hexagonal GaN, defect pair of a P atom occupying a N lattice site and a F atom occupying a N lattice site, charge +1, spin 1/2, about C1 symmetry, nucleus: Ga with 4 N at 1.93 to 1.95 Å, 5.17 Å from the atom with the most spin by PBEsol on HSE06 geometries (remark: this charge is never the stable one; the isotropic part lacks core polarization) => isotropic hf interaction constant a of ⁶⁹Ga 55.9 MHz, ⁶⁹Ga anisotropic hyperfine parameter b (A∥ = a + 2b) 3.02 MHz